DFT results

## OSe3Zn4 (#215)
HSE results
computed energy gap: 1.33 eV

## BiErTe3 (#160)
r2SCANh results
remark: 4f levels left out
computed energy gap: 1.71 eV